Computed values

When interstitial Mo in zinc-blende GaP in F-43m is calculated with DD-RSH-CAM, the minimum Mo–Ga interatomic distance in charge state +3 is 2.62 Å.
When Mo_i in ordered Ga0.875Al0.125As in F-43m, cubic (an ordered alloy) is calculated with r2SCAN, the minimum Mo–Ga interatomic distance in charge state +2 is 2.56 Å, the minimum Mo–Ga interatomic distance in charge state +1 is 2.53 Å and the minimum Mo–Ga interatomic distance in charge state 0 is 2.52 Å.